Simulation summary

BaCd2V2O8 (I41/acd), elements: Cd and V / r²SCAN+U / ΔE for the lowest-energy Cd↔V site swap: 4.13 eV